Relaxed structures from a DFT study of interstitial Si at the Si core of the basal 90° Shockley partial in SiC (P63mc)

They can include metastable forms and reference structures, such as a clean host or a free molecule. Learned potentials proposed many of the starting structures, and made any amorphous part.

The defect in the dipole's cell (C448Si449), relaxed in r2SCAN:
897
Lattice="19.5304 -20.1947 -1.4829 17.7455 20.1947 1.5496 0 0 12.3107" pbc="T T T"
C 7.018 -2.982 -0.082
Si 5.342 -2.255 -0.095
C 19.117 -17.97 -0.005
Si 20.911 -17.344 -0.015
C 15.696 -15.428 0.015
C 20.99 -15.45 0.004
Si 17.467 -14.804 0.013
Si 22.781 -14.825 0.005
C 17.502 -12.91 0.025
C 22.818 -12.918 0.027
Si 15.736 -12.281 0.026
Si 21.043 -12.286 0.027
Si 26.39 -12.311 0.049
C 10.428 -10.423 0.024
C 15.736 -10.401 0.037
C 21.053 -10.39 0.04
Si 13.962 -9.786 0.036
Si 19.271 -9.762 0.041
Si 24.619 -9.745 0.048
C 8.649 -7.956 0.004
C 13.94 -7.906 0.05
Si 10.421 -7.361 0.036
Si 6.94 -4.855 -0.031
C 33.785 -2.825 0.047
C 26.401 -10.391 0.053
C 19.249 -7.865 0.054
C 24.615 -7.828 0.056
C 29.979 -7.824 0.068
Si 15.694 -7.263 0.056
Si 21.02 -7.23 0.056
Si 26.397 -7.177 0.063
C 10.413 -5.512 0.06
C 15.641 -5.379 0.075
C 20.963 -5.339 0.065
C 26.38 -5.257 0.068
C 31.838 -5.341 0.069
Si 12.139 -4.823 0.079
Si 17.387 -4.73 0.073
Si 22.73 -4.689 0.067
Si 28.177 -4.601 0.106
C 12.083 -2.937 0.124
C 17.268 -2.837 0.087
C 22.602 -2.797 0.072
C 28.186 -2.658 0.14
Si 15.473 -2.221 0.106
Si 20.773 -2.184 0.076
Si 32.038 -2.153 0.07
Si 26.185 -2.062 0.077
C 15.241 -0.336 0.131
C 20.539 -0.303 0.079
C 25.708 -0.234 0.116
Si 18.742 0.323 0.09
Si 23.959 0.366 0.09
Si 10.321 -2.41 0.153
Si 13.418 0.277 0.186
Si 28.841 0.491 0.277
C 9.896 -0.576 0.449
C 8.311 -0.56 1.104
Si 7.894 -2.393 1.444
C 2.945 -0.319 1.432
Si 4.768 0.293 1.377
C 4.944 2.185 1.441
Si 6.781 2.769 1.444
Si 18.261 -17.332 1.539
C 23.662 -15.468 1.54
C 18.337 -15.441 1.549
Si 20.116 -14.811 1.547
Si 7.769 -7.354 1.537
C 7.783 -5.498 1.522
C 4.449 -2.877 1.456
Si 2.728 -2.215 1.467
Si 36.714 0.332 1.541
C 6.822 4.679 1.499
C 15.806 12.305 1.545
C 21.103 12.281 1.538
Si 17.591 12.928 1.539
Si 22.875 12.884 1.536
C 17.656 14.82 1.524
C 22.914 14.761 1.516
Si 19.447 15.449 1.513
Si 14.126 15.475 1.538
C 19.572 17.346 1.486
Si 17.832 17.994 1.498
Si 14.838 -14.777 1.555
C 14.86 -12.895 1.564
C 20.155 -12.912 1.563
C 25.491 -12.941 1.581
Si 13.092 -12.277 1.563
Si 18.385 -12.284 1.565
Si 23.714 -12.292 1.571
C 13.088 -10.41 1.572
C 18.389 -10.395 1.578
C 23.726 -10.386 1.583
Si 11.313 -9.811 1.566
Si 16.612 -9.769 1.579
Si 21.942 -9.754 1.582
Si 27.293 -9.744 1.597
C 11.302 -7.949 1.575
C 16.586 -7.879 1.593
C 21.927 -7.85 1.593
C 27.299 -7.815 1.6
Si 13.053 -7.303 1.59
Si 18.349 -7.245 1.595
Si 23.704 -7.207 1.596
Si 29.088 -7.177 1.612
C 13.018 -5.429 1.614
C 18.29 -5.358 1.609
C 23.661 -5.309 1.603
C 29.108 -5.251 1.62
Si 9.545 -4.921 1.6
Si 14.749 -4.756 1.618
Si 20.047 -4.714 1.607
Si 30.945 -4.67 1.603
Si 25.44 -4.644 1.611
C 14.646 -2.863 1.644
C 19.921 -2.823 1.615
C 25.339 -2.753 1.61
C 31.036 -2.771 1.592
Si 18.112 -2.202 1.625
Si 23.467 -2.15 1.612
Si 34.71 -2.189 1.576
C 17.897 -0.318 1.633
C 23.157 -0.282 1.622
C 34.926 -0.296 1.554
Si 21.377 0.338 1.619
Si 31.478 0.375 1.595
Si 26.676 0.512 1.586
C 10.505 2.085 1.646
C 15.923 2.201 1.631
C 21.228 2.231 1.6
C 31.605 2.269 1.565
C 26.433 2.377 1.58
Si 12.297 2.769 1.639
Si 17.685 2.837 1.613
Si 22.97 2.876 1.593
Si 33.372 2.879 1.561
Si 28.166 3.015 1.57
C 12.232 4.673 1.599
C 17.604 4.726 1.591
C 22.91 4.76 1.577
C 28.178 4.864 1.561
Si 8.627 5.289 1.562
Si 14.016 5.331 1.594
Si 19.369 5.366 1.582
Si 24.659 5.421 1.569
Si 29.948 5.442 1.566
C 8.637 7.223 1.558
C 13.99 7.239 1.575
C 19.334 7.258 1.569
C 24.639 7.294 1.564
C 29.954 7.313 1.573
Si 12.204 7.863 1.571
Si 17.556 7.878 1.57
Si 22.866 7.891 1.564
Si 28.178 7.912 1.566
C 12.208 9.777 1.558
C 17.551 9.769 1.557
C 22.857 9.763 1.556
Si 10.432 10.437 1.552
Si 15.779 10.404 1.556
Si 21.09 10.394 1.553
Si 26.398 10.375 1.562
Si 12.256 12.959 1.553
C 9.56 -3.09 1.663
Si 12.864 -2.263 1.671
Si 29.246 -2.039 1.659
C 29.738 -0.206 1.692
Si 16.089 0.308 1.659
C 12.57 -0.379 1.753
Si 10.701 0.184 1.888
Si 7.496 0.207 2.753
C 5.627 -0.36 2.887
Si 6.94 -4.855 3.047
C 7.018 -2.982 2.996
Si 5.342 -2.254 2.983
Si 2.092 0.321 2.983
C 7.687 2.106 2.973
C 2.252 2.214 3.002
Si 4.063 2.828 2.989
Si 5.933 5.335 3.04
Si 22.079 15.42 3.047
C 16.927 17.356 3.046
C 19.121 -17.97 3.075
Si 20.914 -17.344 3.065
C 15.698 -15.425 3.091
C 20.991 -15.449 3.082
Si 17.469 -14.802 3.091
Si 22.781 -14.825 3.084
C 17.503 -12.909 3.103
C 22.818 -12.918 3.106
Si 15.738 -12.279 3.104
Si 21.044 -12.285 3.105
Si 26.39 -12.311 3.127
C 10.428 -10.416 3.101
C 15.736 -10.399 3.116
C 21.053 -10.39 3.119
C 26.401 -10.392 3.132
Si 13.962 -9.783 3.114
Si 19.271 -9.761 3.12
Si 24.62 -9.744 3.126
C 8.648 -7.954 3.082
C 13.94 -7.905 3.128
C 19.249 -7.865 3.132
C 24.617 -7.826 3.133
C 29.98 -7.828 3.149
Si 10.421 -7.361 3.114
Si 15.694 -7.263 3.134
Si 21.019 -7.231 3.133
Si 26.401 -7.172 3.139
C 10.413 -5.512 3.137
C 20.963 -5.34 3.143
C 26.387 -5.251 3.145
C 31.83 -5.324 3.14
Si 22.731 -4.691 3.143
C 22.606 -2.801 3.147
C 33.773 -2.822 3.115
Si 26.212 -2.057 3.144
Si 32.013 -2.149 3.125
C 32.333 -0.272 3.105
C 25.816 -0.225 3.139
Si 34.095 0.344 3.097
Si 24.029 0.36 3.14
Si 28.839 0.55 3.12
C 34.228 2.238 3.096
C 23.852 2.257 3.125
C 29.025 2.42 3.102
Si 9.543 2.693 3.139
Si 20.337 2.853 3.137
Si 30.777 2.944 3.101
Si 25.565 2.953 3.113
C 9.527 4.628 3.119
C 14.928 4.71 3.137
C 20.263 4.739 3.121
C 25.538 4.825 3.105
C 30.821 4.82 3.104
Si 11.318 5.297 3.13
Si 16.702 5.353 3.128
Si 22.02 5.382 3.113
Si 27.293 5.466 3.097
C 11.31 7.221 3.111
C 16.668 7.251 3.111
C 21.99 7.268 3.104
C 27.29 7.327 3.104
Si 9.531 7.867 3.098
Si 14.884 7.87 3.111
Si 20.216 7.883 3.105
Si 25.516 7.911 3.101
C 9.539 9.791 3.091
C 14.884 9.769 3.098
C 20.207 9.766 3.094
C 25.51 9.772 3.1
Si 13.109 10.411 3.098
Si 18.44 10.401 3.093
Si 23.738 10.384 3.093
C 13.136 12.319 3.092
C 18.462 12.296 3.079
C 23.741 12.257 3.08
Si 14.93 12.937 3.084
Si 20.239 12.916 3.074
C 14.994 14.831 3.075
C 20.298 14.805 3.055
Si 16.797 15.46 3.063
C 15.641 -5.379 3.153
Si 12.139 -4.823 3.157
Si 17.387 -4.73 3.151
Si 28.188 -4.569 3.152
C 12.083 -2.937 3.201
C 17.267 -2.838 3.164
C 28.182 -2.6 3.157
Si 10.321 -2.41 3.23
Si 15.473 -2.221 3.184
Si 20.776 -2.186 3.152
C 15.239 -0.336 3.208
C 20.54 -0.305 3.156
Si 18.743 0.322 3.167
C 13.235 2.17 3.189
C 18.586 2.215 3.151
Si 15.008 2.817 3.167
Si 13.417 0.277 3.263
C 9.896 -0.576 3.527
C 8.311 -0.56 4.181
C 4.449 -2.877 4.535
Si 7.894 -2.393 4.522
Si 2.728 -2.215 4.546
C 2.945 -0.318 4.513
Si 4.768 0.293 4.457
C 4.944 2.185 4.519
Si 6.781 2.769 4.522
Si 18.259 -17.333 4.617
C 23.661 -15.469 4.619
C 18.336 -15.441 4.627
Si 14.834 -14.781 4.63
Si 20.116 -14.812 4.625
C 14.857 -12.897 4.641
C 20.154 -12.912 4.641
Si 13.091 -12.275 4.641
Si 18.384 -12.285 4.644
Si 23.714 -12.292 4.65
Si 11.312 -9.811 4.645
Si 7.768 -7.354 4.615
C 7.783 -5.498 4.6
Si 34.703 -2.188 4.647
C 34.933 -0.296 4.635
C 29.745 -0.201 4.556
Si 36.718 0.332 4.621
Si 31.485 0.38 4.617
C 31.608 2.275 4.634
Si 33.376 2.881 4.634
Si 28.156 3.039 4.618
C 6.822 4.679 4.577
C 22.908 4.763 4.649
C 28.172 4.886 4.635
Si 8.627 5.289 4.641
Si 24.651 5.437 4.636
Si 29.947 5.452 4.639
C 8.637 7.223 4.636
C 19.335 7.258 4.646
C 24.636 7.306 4.638
C 29.953 7.321 4.65
Si 12.204 7.863 4.649
Si 17.556 7.878 4.647
Si 22.864 7.896 4.64
Si 28.177 7.923 4.643
C 12.208 9.776 4.637
C 17.552 9.769 4.635
C 22.855 9.767 4.633
Si 10.433 10.438 4.632
Si 15.779 10.403 4.635
Si 21.089 10.396 4.63
Si 26.396 10.378 4.639
C 15.807 12.304 4.624
C 21.103 12.282 4.616
Si 17.592 12.927 4.617
Si 22.874 12.885 4.614
Si 12.252 12.97 4.628
C 17.658 14.819 4.603
C 22.914 14.762 4.594
Si 19.448 15.449 4.592
Si 14.12 15.479 4.612
C 19.575 17.346 4.565
Si 17.837 17.993 4.577
C 18.035 19.89 4.559
C 25.491 -12.941 4.659
C 13.087 -10.409 4.651
C 18.389 -10.396 4.656
C 23.727 -10.385 4.662
Si 16.612 -9.769 4.658
Si 21.942 -9.753 4.66
Si 27.293 -9.742 4.674
C 11.301 -7.95 4.654
C 16.586 -7.879 4.671
C 21.928 -7.849 4.671
C 27.3 -7.812 4.678
Si 13.053 -7.303 4.669
Si 18.349 -7.245 4.673
Si 23.706 -7.205 4.673
Si 29.085 -7.164 4.684
C 13.018 -5.429 4.692
C 18.29 -5.358 4.687
C 23.664 -5.306 4.68
C 29.103 -5.231 4.689
Si 9.545 -4.921 4.678
Si 14.749 -4.756 4.696
Si 20.047 -4.715 4.684
Si 30.941 -4.659 4.676
Si 25.444 -4.635 4.681
C 9.56 -3.09 4.741
C 14.646 -2.863 4.722
C 19.919 -2.824 4.689
C 31.03 -2.763 4.664
C 25.345 -2.74 4.683
Si 12.864 -2.263 4.749
Si 18.111 -2.202 4.701
Si 23.474 -2.148 4.679
Si 29.242 -2.028 4.656
C 17.893 -0.318 4.708
C 23.182 -0.277 4.676
Si 16.087 0.308 4.735
Si 21.389 0.34 4.683
Si 26.685 0.533 4.681
C 10.505 2.085 4.724
C 15.924 2.201 4.708
C 21.227 2.231 4.673
C 26.425 2.396 4.652
Si 12.297 2.769 4.717
Si 17.685 2.838 4.689
Si 22.966 2.877 4.656
C 12.232 4.672 4.677
C 17.605 4.727 4.668
Si 14.016 5.331 4.672
Si 19.37 5.366 4.659
C 13.99 7.239 4.653
C 12.57 -0.379 4.83
Si 10.701 0.184 4.965
Si 7.496 0.207 5.83
Si 28.843 0.538 5.942
C 5.627 -0.36 5.966
Si 20.909 -17.345 6.143
Si 6.94 -4.855 6.125
C 7.018 -2.982 6.074
Si 5.342 -2.254 6.061
Si 2.089 0.321 6.064
C 7.687 2.106 6.051
C 2.251 2.214 6.082
C 28.998 2.408 6.149
Si 4.062 2.828 6.068
Si 5.933 5.335 6.118
C 20.299 14.805 6.134
Si 22.079 15.42 6.126
Si 16.795 15.461 6.14
C 16.923 17.357 6.121
C 19.113 -17.971 6.155
C 20.989 -15.451 6.161
C 15.692 -15.429 6.167
Si 17.465 -14.805 6.168
Si 22.78 -14.825 6.162
C 17.5 -12.911 6.18
C 22.817 -12.918 6.184
Si 15.735 -12.283 6.183
Si 21.043 -12.286 6.183
Si 26.39 -12.31 6.205
C 10.427 -10.421 6.182
C 15.735 -10.402 6.194
C 21.053 -10.39 6.196
C 26.401 -10.389 6.21
Si 13.961 -9.785 6.194
Si 19.271 -9.762 6.198
Si 24.621 -9.742 6.203
C 8.648 -7.956 6.16
C 13.94 -7.906 6.207
C 19.249 -7.865 6.21
C 24.618 -7.824 6.211
C 29.976 -7.813 6.228
Si 10.421 -7.362 6.193
Si 15.694 -7.263 6.213
Si 21.02 -7.23 6.211
Si 26.401 -7.168 6.214
C 10.413 -5.512 6.215
C 15.641 -5.379 6.231
C 20.964 -5.339 6.22
C 31.826 -5.319 6.216
C 26.388 -5.245 6.22
Si 12.139 -4.823 6.235
Si 17.387 -4.73 6.229
Si 22.731 -4.689 6.217
Si 28.183 -4.553 6.217
C 17.267 -2.838 6.242
C 22.601 -2.798 6.214
C 33.768 -2.82 6.189
C 28.179 -2.587 6.213
Si 20.772 -2.184 6.223
Si 32.009 -2.146 6.187
Si 26.21 -2.045 6.211
C 20.537 -0.303 6.22
C 32.314 -0.268 6.16
C 25.785 -0.201 6.203
Si 18.741 0.323 6.238
Si 34.084 0.345 6.167
Si 23.998 0.377 6.205
C 18.586 2.216 6.227
C 34.226 2.237 6.171
C 23.835 2.268 6.196
Si 9.543 2.693 6.216
Si 15.008 2.818 6.245
Si 20.337 2.854 6.211
Si 30.766 2.94 6.163
Si 25.532 2.993 6.164
C 9.527 4.628 6.197
C 14.928 4.71 6.214
C 20.265 4.74 6.198
C 30.812 4.815 6.177
C 25.528 4.852 6.173
Si 11.318 5.297 6.208
Si 16.702 5.353 6.205
Si 22.021 5.384 6.189
Si 27.284 5.488 6.163
C 11.309 7.221 6.189
C 16.668 7.251 6.189
C 21.992 7.269 6.182
C 27.287 7.341 6.18
Si 9.531 7.868 6.177
Si 14.883 7.871 6.189
Si 20.217 7.883 6.183
Si 25.512 7.915 6.18
C 9.538 9.793 6.17
C 14.883 9.77 6.176
C 20.208 9.766 6.172
C 25.508 9.774 6.178
Si 13.108 10.414 6.174
Si 18.44 10.401 6.171
Si 23.736 10.386 6.171
C 13.133 12.326 6.167
C 18.463 12.296 6.158
C 23.74 12.258 6.157
Si 14.929 12.939 6.161
Si 20.24 12.916 6.152
C 14.991 14.833 6.151
C 12.083 -2.937 6.279
Si 10.321 -2.41 6.308
Si 15.473 -2.221 6.261
C 15.24 -0.336 6.286
Si 13.417 0.277 6.341
C 13.236 2.17 6.267
C 9.896 -0.576 6.605
C 8.312 -0.56 7.259
C 29.728 -0.211 7.447
Si 4.769 0.293 7.534
C 4.449 -2.878 7.613
Si 7.895 -2.393 7.599
Si 2.727 -2.215 7.623
C 2.945 -0.319 7.591
C 4.944 2.185 7.597
Si 6.781 2.769 7.6
C 19.572 17.347 7.643
C 18.028 19.89 7.643
Si 18.247 -17.337 7.696
C 23.661 -15.469 7.696
C 18.33 -15.445 7.705
Si 14.828 -14.79 7.708
Si 20.112 -14.814 7.703
C 14.854 -12.905 7.719
C 20.152 -12.914 7.719
C 25.49 -12.941 7.736
Si 13.088 -12.283 7.721
Si 18.382 -12.286 7.721
Si 23.714 -12.291 7.727
C 13.087 -10.415 7.73
C 18.388 -10.397 7.734
C 23.727 -10.383 7.739
Si 11.312 -9.814 7.724
Si 16.612 -9.77 7.735
Si 21.943 -9.752 7.738
C 11.302 -7.951 7.732
C 16.587 -7.879 7.749
C 21.929 -7.848 7.748
Si 7.769 -7.355 7.693
Si 13.053 -7.303 7.747
Si 23.706 -7.203 7.749
C 7.783 -5.498 7.678
C 31.03 -2.763 7.74
C 25.325 -2.74 7.739
Si 34.695 -2.188 7.722
Si 23.444 -2.142 7.748
Si 29.264 -2.012 7.687
C 23.145 -0.272 7.739
C 34.898 -0.295 7.72
Si 36.7 0.332 7.703
Si 31.461 0.385 7.666
Si 26.486 0.607 7.721
C 31.597 2.269 7.698
C 26.36 2.463 7.713
Si 22.96 2.886 7.736
Si 33.369 2.878 7.707
Si 28.114 3.081 7.655
C 6.822 4.679 7.654
C 17.606 4.727 7.746
C 22.908 4.766 7.73
C 28.161 4.905 7.698
Si 8.627 5.289 7.718
Si 14.016 5.331 7.749
Si 19.371 5.366 7.737
Si 24.655 5.431 7.724
Si 29.945 5.449 7.714
C 8.637 7.223 7.714
C 13.989 7.24 7.73
C 19.336 7.258 7.724
C 24.639 7.301 7.723
C 29.953 7.317 7.727
Si 12.203 7.865 7.726
Si 17.556 7.878 7.725
Si 22.865 7.893 7.72
Si 28.176 7.915 7.726
C 12.206 9.779 7.713
C 17.552 9.769 7.713
C 22.856 9.765 7.712
Si 10.431 10.444 7.71
Si 15.779 10.404 7.712
Si 21.09 10.395 7.708
Si 26.396 10.376 7.718
C 15.807 12.305 7.7
C 21.103 12.281 7.694
Si 17.592 12.928 7.694
Si 22.875 12.885 7.693
Si 12.251 12.974 7.704
C 17.657 14.82 7.68
C 22.914 14.761 7.672
Si 19.447 15.45 7.669
Si 14.118 15.481 7.687
Si 17.832 17.994 7.654
Si 27.293 -9.74 7.752
C 27.3 -7.805 7.756
Si 18.349 -7.245 7.751
Si 29.081 -7.158 7.767
C 13.018 -5.429 7.77
C 18.291 -5.357 7.764
C 23.664 -5.304 7.757
C 29.095 -5.195 7.775
Si 9.545 -4.921 7.756
Si 14.749 -4.756 7.774
Si 20.047 -4.713 7.761
Si 30.944 -4.657 7.753
Si 25.441 -4.635 7.751
C 9.56 -3.091 7.819
C 14.646 -2.863 7.8
C 19.921 -2.821 7.766
Si 12.864 -2.263 7.827
Si 18.112 -2.201 7.779
C 17.897 -0.317 7.785
Si 16.089 0.308 7.813
Si 21.365 0.342 7.754
C 10.505 2.085 7.801
C 15.924 2.201 7.786
C 21.222 2.234 7.751
Si 12.297 2.769 7.795
Si 17.686 2.838 7.766
C 12.232 4.673 7.754
C 12.57 -0.379 7.908
Si 10.702 0.184 8.043
Si 28.636 0.732 8.497
Si 7.496 0.206 8.908
C 5.628 -0.36 9.043
Si 5.342 -2.255 9.138
Si 2.087 0.321 9.139
C 7.687 2.106 9.128
Si 4.062 2.827 9.145
C 19.111 -17.972 9.229
Si 20.908 -17.346 9.219
C 20.988 -15.451 9.237
C 15.684 -15.437 9.246
Si 17.46 -14.809 9.246
Si 22.779 -14.825 9.239
C 8.649 -7.957 9.238
Si 6.94 -4.856 9.203
C 7.018 -2.982 9.152
C 2.25 2.213 9.158
C 28.976 2.41 9.172
Si 30.756 2.919 9.23
Si 5.933 5.335 9.195
C 9.537 9.794 9.246
C 20.208 9.766 9.25
Si 13.109 10.413 9.249
Si 18.44 10.401 9.249
Si 23.738 10.382 9.249
C 13.135 12.322 9.24
C 18.463 12.296 9.235
C 23.742 12.256 9.235
Si 14.93 12.939 9.237
Si 20.24 12.916 9.23
C 14.991 14.835 9.226
C 20.298 14.805 9.211
Si 22.079 15.42 9.204
Si 16.794 15.462 9.216
C 16.917 17.359 9.198
C 17.498 -12.914 9.258
C 22.817 -12.919 9.26
Si 15.734 -12.285 9.26
Si 21.042 -12.286 9.26
Si 26.39 -12.31 9.282
C 10.429 -10.425 9.259
C 15.735 -10.404 9.271
C 21.053 -10.39 9.273
C 26.401 -10.389 9.287
Si 13.962 -9.786 9.27
Si 19.272 -9.761 9.275
Si 24.622 -9.741 9.281
C 13.94 -7.906 9.284
C 19.25 -7.864 9.287
C 24.621 -7.817 9.289
C 29.978 -7.819 9.3
Si 10.421 -7.362 9.27
Si 15.694 -7.263 9.29
Si 21.02 -7.229 9.288
Si 26.405 -7.166 9.295
C 10.413 -5.513 9.293
C 15.641 -5.379 9.308
C 20.964 -5.337 9.298
C 31.833 -5.336 9.283
C 26.391 -5.222 9.302
Si 12.139 -4.823 9.312
Si 17.387 -4.729 9.306
Si 22.731 -4.687 9.296
Si 28.187 -4.567 9.328
C 17.268 -2.837 9.32
C 22.603 -2.793 9.297
C 33.762 -2.817 9.266
C 28.211 -2.406 9.339
Si 15.473 -2.221 9.339
Si 20.771 -2.182 9.304
Si 32.001 -2.157 9.264
Si 26.086 -2.035 9.28
C 20.537 -0.301 9.304
C 32.211 -0.271 9.258
C 25.684 -0.189 9.25
Si 18.74 0.324 9.319
Si 34.035 0.343 9.255
Si 23.929 0.388 9.279
C 13.236 2.17 9.345
C 18.585 2.216 9.307
C 34.204 2.233 9.25
C 23.824 2.274 9.283
Si 9.543 2.693 9.294
Si 15.009 2.818 9.322
Si 20.336 2.854 9.292
Si 25.534 2.975 9.273
C 9.527 4.628 9.274
C 14.929 4.71 9.292
C 20.264 4.739 9.278
C 25.532 4.833 9.275
C 30.805 4.796 9.252
Si 11.318 5.298 9.285
Si 16.703 5.353 9.283
Si 22.021 5.383 9.271
Si 27.294 5.453 9.264
C 11.309 7.222 9.266
C 16.668 7.251 9.266
C 21.991 7.268 9.261
C 27.292 7.316 9.267
Si 9.531 7.868 9.253
Si 14.883 7.871 9.266
Si 20.216 7.882 9.261
Si 25.517 7.906 9.263
C 14.884 9.769 9.253
C 25.511 9.768 9.257
C 12.083 -2.937 9.357
Si 10.321 -2.41 9.386
C 15.242 -0.335 9.364
Si 13.418 0.277 9.419
C 9.896 -0.576 9.683
Si 28.216 -0.528 10.162
C 8.312 -0.56 10.337
Si 4.769 0.293 10.611
C 4.448 -2.878 10.689
Si 7.894 -2.393 10.677
Si 2.727 -2.215 10.7
C 2.945 -0.319 10.666
C 4.944 2.185 10.674
Si 6.781 2.769 10.677
C 6.822 4.679 10.732
C 22.915 14.76 10.75
Si 19.447 15.45 10.747
C 19.57 17.347 10.72
Si 17.83 17.994 10.731
C 18.025 19.889 10.716
Si 18.252 -17.335 10.771
C 23.661 -15.469 10.773
C 18.332 -15.443 10.781
Si 14.83 -14.789 10.789
Si 20.113 -14.813 10.779
C 14.855 -12.904 10.797
C 20.153 -12.913 10.796
C 25.49 -12.941 10.813
Si 13.088 -12.284 10.795
Si 18.383 -12.286 10.798
Si 23.714 -12.292 10.803
C 13.087 -10.415 10.804
C 18.389 -10.397 10.81
C 23.727 -10.384 10.815
Si 11.313 -9.814 10.8
Si 16.612 -9.769 10.812
Si 21.942 -9.753 10.815
Si 27.293 -9.743 10.829
C 11.302 -7.951 10.809
C 16.587 -7.879 10.826
C 21.928 -7.848 10.825
C 27.3 -7.809 10.833
Si 7.769 -7.355 10.77
Si 13.053 -7.303 10.824
Si 18.349 -7.245 10.828
Si 23.705 -7.204 10.829
Si 29.086 -7.173 10.84
C 7.783 -5.498 10.755
C 13.018 -5.429 10.847
C 18.291 -5.357 10.841
C 23.663 -5.303 10.836
Si 9.545 -4.921 10.833
Si 20.047 -4.713 10.839
Si 30.977 -4.712 10.835
Si 25.438 -4.636 10.843
C 19.921 -2.82 10.846
C 31.122 -2.837 10.835
C 25.326 -2.734 10.84
Si 34.695 -2.189 10.803
Si 23.444 -2.143 10.844
C 23.152 -0.272 10.839
C 34.897 -0.296 10.785
Si 21.367 0.341 10.845
Si 36.699 0.331 10.773
Si 31.401 0.359 10.83
C 21.221 2.232 10.834
C 26.415 2.338 10.805
C 31.562 2.252 10.787
Si 17.686 2.838 10.846
Si 22.959 2.882 10.828
Si 28.163 2.936 10.785
Si 33.35 2.867 10.79
C 12.232 4.673 10.832
C 17.605 4.726 10.824
C 22.907 4.764 10.813
C 28.174 4.81 10.791
Si 8.627 5.289 10.795
Si 14.016 5.331 10.827
Si 19.37 5.365 10.816
Si 24.653 5.428 10.81
Si 29.94 5.422 10.798
C 8.637 7.223 10.791
C 13.989 7.239 10.808
C 19.335 7.258 10.802
C 24.637 7.298 10.802
C 29.949 7.299 10.805
Si 12.203 7.864 10.803
Si 17.556 7.878 10.803
Si 22.865 7.892 10.799
Si 28.178 7.911 10.804
C 12.207 9.779 10.79
C 17.551 9.769 10.79
C 22.856 9.764 10.79
Si 10.431 10.44 10.785
Si 15.779 10.404 10.789
Si 21.09 10.394 10.786
Si 26.398 10.374 10.796
C 15.806 12.305 10.777
C 21.103 12.281 10.771
Si 17.592 12.928 10.772
Si 22.876 12.883 10.77
Si 12.255 12.962 10.776
C 17.656 14.821 10.757
Si 14.12 15.479 10.763
C 29.108 -5.219 10.852
Si 14.749 -4.756 10.851
C 9.56 -3.091 10.896
C 14.647 -2.862 10.877
Si 12.864 -2.263 10.904
Si 18.112 -2.201 10.858
C 17.897 -0.317 10.865
Si 16.089 0.308 10.892
Si 26.373 0.479 10.876
C 10.506 2.085 10.879
C 15.924 2.201 10.864
Si 12.297 2.769 10.872
C 12.57 -0.379 10.986
Si 29.412 -2.219 11.091
Si 10.702 0.184 11.121
C 29.711 -0.377 11.158
Si 7.496 0.206 11.985
C 5.628 -0.36 12.12
Si 2.088 0.321 12.214
C 7.687 2.106 12.205
C 2.25 2.213 12.234
Si 4.062 2.828 12.222
C 32.292 -0.27 12.346
Si 34.069 0.344 12.334
C 34.213 2.235 12.326
C 29.007 2.348 12.343
Si 30.761 2.919 12.34
C 25.54 4.813 12.339
C 30.809 4.797 12.338
Si 5.933 5.335 12.272
Si 27.3 5.441 12.331
C 11.31 7.222 12.344
C 16.668 7.251 12.344
C 21.99 7.267 12.339
C 27.293 7.308 12.336
Si 9.531 7.867 12.331
Si 14.883 7.87 12.344
Si 20.216 7.882 12.339
Si 25.519 7.904 12.338
C 9.538 9.793 12.323
C 14.884 9.769 12.331
C 20.207 9.766 12.327
C 25.512 9.766 12.334
Si 13.109 10.412 12.328
Si 18.44 10.401 12.326
Si 23.739 10.381 12.327
C 13.134 12.322 12.32
C 18.462 12.297 12.312
C 23.742 12.255 12.313
Si 14.929 12.939 12.315
Si 20.24 12.916 12.307
C 14.991 14.835 12.304
C 20.298 14.805 12.289
Si 22.079 15.42 12.281
Si 16.794 15.462 12.294
C 16.917 17.359 12.275
C 13.236 2.17 12.422
C 18.585 2.215 12.386
C 23.844 2.26 12.362
Si 9.543 2.693 12.371
Si 15.008 2.817 12.4
Si 20.336 2.853 12.374
Si 25.564 2.947 12.362
C 9.527 4.628 12.351
C 14.928 4.71 12.369
C 20.263 4.739 12.356
Si 11.318 5.297 12.363
Si 16.702 5.353 12.361
Si 22.019 5.382 12.35
C 18.027 19.89 13.788
